r²SCAN run on hafnium vanadium molybdenum silicide Hf2VMo3Si3 (Amm2) finished: volume = 15.6 Å3/atom